We ran r2SCAN-D4//ωB97X-D3(BJ) on the gas-phase ion-pair formation e⁻ + TaF5(CO) → TaF5⁻ + CO⁺ + e⁻ (remark: not checked against measurements) and found that its E_th (thermochemical, 0 K) is 13.21 eV.
When the gas-phase ion-pair formation e⁻ + CoCp(CO) → Co(CO)⁺ + Cp⁻ + e⁻ is calculated with r2SCAN-D4//ωB97X-D3(BJ) (remark: not checked against measurements), the E_th (thermochemical, 0 K) is 9.46 eV.
We ran PBE0-D3(BJ)//ωB97X-D3(BJ) on the gas-phase dissociative ionization e⁻ + Ni(OH)(acac) → Ni(acac) + OH⁺ + 2 e⁻ (acac: acetylacetonato) (remark: not checked against measurements) and found that its E_th (thermochemical, 0 K) is 16.47 eV.
We ran ωB97M-V//ωB97X-D3(BJ) on the EI fragmentation ScBr + e⁻ → Br⁺ + Sc + 2e⁻ in the gas phase (remark: not checked against measurements; includes a large, rough spin-orbit shift; a ground state's spin is unsure) and found that its E_th (thermochemical, 0 K) is 15.40 eV.